Computed values

Crystal; System; Method; Remark; Activation barrier in the forward direction [eV]; Activation energy of the reverse reaction [eV]; Reaction energy [eV]
a Si dangling bond (backed by three C) near the interface of SiO2 on the polar faces of 4H-SiC (model 3); 0.6 Å into the 4H-SiC from interface 1, the Si face, (0001), of 4H-SiC against SiO2, total charge 0, reaction: Si• + NH3 → Si-NH2 + H; r2SCAN+rVV10; "one path at one site in one model; the bonds that change differ from those named; the released atom ends up bonded, not free; not checked against measurements"; 0.65; 1.66; -1.01